Calculated properties

With HSE06, we obtain for the C(i)–As(Si) center in 4H-silicon carbide (ground-state structure at each charge state q) (remark: the spin is unsure; the pair may not be bound; its two charges lie on unlike sites or axes; not checked against measurements) a donor level (+/0) above Ev of 1.69 eV, a pressure coefficient of ε(+1/0) − EV of -8 meV/GPa and a pressure derivative of the (+1/0) level depth below the conduction-band minimum of 11 meV/GPa. With PBEsol on r2SCAN geometries, we obtain for Zn diffusing by the vacancy mechanism in zirconium monocarbide (ZrC) [Fm-3m] (Zr sublattice, paired with V_Zr, rich limits at the elemental references or the onset of spontaneous vacancy formation, other compounds not considered) (remark: the same calculation in r2SCAN missed its lab check; a lower path may be missing; diffusion in real samples may be far faster) an Ea for diffusion, equilibrium cv, Zr-rich of 8.69 eV and an Ea for diffusion, equilibrium cv, C-rich of 7.72 eV. Calculations on rutile TiO2 with 1 Er for Ti and 1 interstitial H in 16 formula units (lowest arrangement found, stress-free, space group P1, the ideal rutile cell's axes a ≤ b) with GGA-PBEsol (remark: not checked against measurements; the rutile cell can't hold a distortion that may lower it) yield a lattice constant a of 4.590 Å, a lattice constant b of 4.666 Å, a length of lattice vector c of 2.978 Å, a V/Z of 31.89 Å³ and a maximum angular distortion of the unit cell from 90° of 0.9 deg. Calculations on interstitial O next to a vacancy of Hf in HfSi2 [Cmcm] with RPBE + defect scattering theory (remark: not checked against measurements; another form may be the real one; another form has nearly the same energy) yield a Δρ0,avg/c in the dilute limit of 71.4 μΩ cm per at.%. Calculations on an O atom (bonded to 1 In and 3 Ga; 3.78 Å from the defect) at interstitial H (charge -1; as H on metal; nearest metals In at 1.8 Å, In at 1.8 Å, Ga at 3.0 Å, Ga at 3.1 Å and In at 3.3 Å) in amorphous In-Ga mixed oxide with a molar In-to-Ga ratio of 2:1 with HSE06 on r2SCAN geometries (remark: such values missed their lab check; a learned potential made the glass; usually not the lowest form at this charge; the sign means little, as η is near 1) yield a ¹⁷O QCC (C_Q) of -2.08 MHz. With r2SCAN+rVV10, we obtain for layered hexagonal (held flat) GaN with Sr on 16.7% of the cation sites and Sn on 16.7% of the cation sites (stress-free, one quasi-random Ga32Sr8Sn8N48 cell) a N effective coordination number of 3.2 and an average first-shell bond length of N of 1.999 Å. Calculations on Sc in place of one Al atom 5.5 Å below the Al-terminated γ-TiAl(110) surface (indices of the four-atom cell) with rev-vdW-DF2 yield a height of Sc relative to the top atomic plane of the clean surface of -5.49 Å, a shift of Sc from its lattice site of 0.06 Å, a distance from the scandium atom to its nearest aluminum neighbor of 2.86 Å, a distance from the scandium atom to its nearest titanium neighbor of 2.86 Å, a Sc Bader charge of 0.92 e and a maximum atomic displacement d_max in the host of 0.11 Å. With HSE06 on r2SCAN geometries, we obtain for an In atom (bonded to 5 O at 2.03 to 2.26 Å) in amorphous mixed oxide of indium, gallium and zinc in the atomic proportions 3:2:1 (pristine, quenched model 4) (remark: such values missed their lab check, which had only other elements; a learned potential made the glass) a ¹¹⁵In NMR quadrupolar coupling parameter C_Q of 218 MHz. Calculations on SiH3 adsorbed on the Rh(211) surface with 1.7 preadsorbed acetylacetonate ligands per nm² (1.78 nm² cell, acac: acetylacetonate) with optB88-vdW//rev-vdW-DF2 (remark: the same calculation in rev-vdW-DF2 missed its lab check on clean surfaces; an adsorbed state may be short-lived) yield an E_form using SiH4 gas and H2 gas as references of -2.00 eV. With HSE06 on r2SCAN geometries, we obtain for an O atom (bonded to 2 Ga and 1 Zn; 3.37 Å from the defect) at an O vacancy (charge 0; the missing O was bonded to 1 Ga and 3 Zn; nearest metals Zn at 1.7 Å, Zn at 1.8 Å, Zn at 1.9 Å, Ga at 3.0 Å and Zn at 3.2 Å) in amorphous Ga-Zn oxide (Ga:Zn = 1:2) (remark: such values missed their lab check; a learned potential made the glass; includes a lasting rearrangement of the glass) a ¹⁷O QCC (C_Q) of 4.83 MHz. With LDA, we obtain for anatase TiO2 with 1 Bi for Ti and 1 F for O in 16 formula units (lowest arrangement found, stress-free, space group P1, the ideal anatase cell's axes a ≤ b, single domain at 0 K and fixed strain) (remark: the same calculation in r2SCAN+rVV10 missed its lab check; functionals give different space groups; the cell is polar, so this may be a frozen ferroelectric's response) an orientationally averaged static dielectric constant of 53.9, a static κ along the a axis of 43.6, a static dielectric tensor component εbb of 90.5 and a static dielectric constant along c of 27.7. With r2SCAN+rVV10, we obtain for the etch reaction ZnF2(s) + CH3CN(g) → ZnF2(CH3CN)(g) of bulk crystalline ZnF2 [P42/mnm] an overall energy of reaction per atom etched of 2.16 eV. With GGA-PBEsol, we obtain for tetragonal (P42/nmc) ZrO2 co-doped with 6.25 at.% Y and 3.12 at.% Mo (cation basis) (zero external stress, random alloy modelled by one Zr29Y2MoO64 SQS) (remark: the same calculation in r2SCAN+rVV10 missed its lab check) an energy relative to the polar orthorhombic Pca2_1 phase of 1.2 meV per formula unit. Calculations on P on La's site in cubic La2O3 [Ia-3] (on the 8a site with 6 O neighbours at a mean 2.45 Å, with the pure elements as reservoirs) with rev-vdW-DF2 with HSE06 band edges (remark: not checked against measurements) yield a formation energy (EF = Eg/2) of 4.65 eV and a most stable charge state with the Fermi level at midgap of 2 e. With optB88-vdW on rev-vdW-DF2 geometries, we obtain for an ordered monolayer of the carboxylic acid C5H10O2 (R-COOH → RCOO* + ½ H2, R = butyl) on pristine (110) facet of Cu (3.72 × 10¹⁴ molecules/cm², 1 per cell) (remark: this kind of calculation missed its lab check; such changes were mostly too negative; noisy by about 0.05 eV; a thicker slab binds a little more weakly) a work function change upon coating of -0.28 eV. With r2SCAN on HSE06 geometries, we obtain for Se(N) in wurtzite aluminum nitride (charge 0, spin 1/2, about Cs symmetry, nucleus: Al with 3 N at 1.88 to 1.89 Å, 1 Se at 2.36 Å and 2 Al at 2.62 to 2.64 Å, with the most spin) a spin density integrated over the atom's Voronoi cell of 0.285 electrons. With RPBE on r2SCAN geometries, we obtain for one impact of a neutral 25 eV Ar atom on aminated m-HfO2(001) surface, with 3.8 nm⁻² bridging NH2 and 3.8 nm⁻² bridging OH (incident along the normal, aimed at a point 0.1 Å from the highest Hf atom, on a line that passes 1.90 Å from H 1.2 Å above the top and 1.82 Å from N 0.4 Å above the top, slab at 0 K, at the moment of the greatest force on the projectile) (remark: not checked against measurements; one trajectory, not a mean) a relative potential energy (reference: substrate at rest, projectile far from the surface) of 19.91 eV. Calculations on the reaction Ru(EtCp)(dmpd)* → Ru(cyclo[C(CH2CH3)CCHCHCH])(dmpd)* + H* on Ru(10-15) precovered with 11.8 H per nm² (1.69 nm² cell, dmpd: 2,4-dimethylpentadienyl) with rev-vdW-DF2 (remark: the barrier may be far too high, as the path may not begin at the reactant's lowest pose) yield a stretched C-H bond length in the TS geometry (bond breaking) of 1.54 Å, a magnitude of the imaginary vibrational wavenumber at the saddle point, slab kept rigid of 748 cm^-1, a Bader charge on the adsorbate in the transition state (net) of -0.20 e and a zero-point energy correction to the forward activation energy of -0.24 eV. With ωB97M-V/C-PCM//B3LYP-D4, we obtain for aqueous-phase Si-C bond scission by acidic hydrolysis (H3O⁺) in the Si(OH)3-CH2Si(OH)3 cluster model of SiC or SiCO (1 M etchant, 3 more waters treated explicitly, direct channel with no intermediate adduct, distinct from the lowest-lying path found) (remark: this method missed its lab check; probably too high, as the hydronium must stay beside the bond) an activation free energy at 25 °C (largest rise from the reactants or any earlier minimum) of 166.7 kJ mol⁻¹. With HSE06 on r2SCAN geometries, we obtain for a Zn atom (neighbours O at 1.99, 2.03, 2.03 and 2.05 Å; H at 2.02 Å; nearest metal Zn at 2.87 Å; 2.02 Å from the defect) at an O vacancy holding one H (charge 0; as H on metal; the missing O was bonded to 1 In, 1 Ga and 2 Zn; nearest metals In at 1.6 Å, Zn at 2.3 Å, Zn at 2.4 Å, Ga at 2.4 Å and Ga at 3.5 Å) in amorphous In-Ga-Zn oxide (In:Ga:Zn = 1:1:2) (remark: a learned potential made the glass; this form is never the stable one in HSE06) a s-projected atomic spin population (PAW sphere) of 0.004 electrons, an α minus β p-electron population in the atom's PAW sphere of 0.004 electrons and a l = 2 spin population in the atom's PAW augmentation sphere of 0.005 electrons. With DD-PBE0 on HSE06 geometries, we obtain for Rh(i) in c-silicon (charge +1, spin 1, about Td symmetry, nucleus: Si with 4 Si at 2.36 to 2.40 Å and 1 Rh at 2.75 Å, 2.75 Å from the atom with the most spin, mean of 6 alike) a spin density integrated over the atom's Voronoi cell of 0.031 electrons. With r2SCAN+rVV10, we obtain for oxygen-substituted layered hexagonal AlN, held flat, with O on 6.25% of anion sites and charge-compensating vacancies on 2.08% of cation sites (clamped to the wurtzite phase's (0001) plane at -1% biaxial strain, Al47N45O3 cell) a mean net Bader charge of Al of 2.53 e, a mean net Bader charge of N of -2.53 e and a mean net Bader charge of O of -1.75 e. With r²SCAN, we obtain for an In atom (bonded to 6 O at 2.10 to 2.24 Å) in amorphous In2O3 (defect-free, quenched sample 7) (remark: such values missed their lab check, which had only other elements; a learned potential made the glass) a ¹¹⁵In NMR quadrupolar coupling parameter C_Q of -133 MHz and a η (EFG) of 0.79. Calculations on an In atom (bonded to 6 O at 2.06 to 2.44 Å) in amorphous mixed oxide of indium, gallium and zinc in the atomic proportions 2:1:2 (pristine, quenched model 7) with HSE06 on r2SCAN geometries (remark: such values missed their lab check, which had only other elements; a learned potential made the glass) yield a ¹¹⁵In NMR quadrupolar coupling parameter C_Q of 247 MHz.